DFT results

LAK on r2SCAN geometries predicts that an In atom (bonded to 6 O; 2.68 Å from the defect) at interstitial H (charge +1; as a hydroxyl; nearest metals Ga at 2.5 Å, Ga at 2.5 Å, In at 2.7 Å, In at 2.7 Å and In at 3.0 Å) in amorphous phase of InGaZnO4 (3 K/ps quench) (remark: such values missed their lab check, which had only other elements; a learned potential made the glass; the sign means little, as η is near 1) has a C_Q(¹¹⁵In) of 245 MHz.
HSE06 on r2SCAN geometries gives an In atom (bonded to 5 O; 3.83 Å from the defect) at an O vacancy (charge 0; the missing O was bonded to 3 In and 1 Ga; nearest metals In at 2.1 Å, In at 2.1 Å, Ga at 2.2 Å, In at 2.4 Å and In at 2.6 Å) in amorphous In-Ga-Zn-O (In:Ga:Zn = 3:1:1) (remark: such values missed their lab check, which had only other elements; a learned potential made the glass; it may ionize in a larger cell) a C_Q(¹¹⁵In) of 211 MHz.
HSE06 on r2SCAN geometries gives an In atom (bonded to 6 O and 1 H; to 6 O without the defect; 1.91 Å from the defect) at interstitial H (charge -1; as H on metal; nearest metals In at 1.8 Å, In at 1.9 Å, Ga at 2.8 Å, Ga at 3.0 Å and Ga at 3.7 Å) in amorphous indium gallium oxide with an atomic In:Ga ratio of 3:1 (remark: such values missed their lab check, which had only other elements; a learned potential made the glass; usually not the lowest form at this charge) a C_Q(¹¹⁵In) of 145 MHz.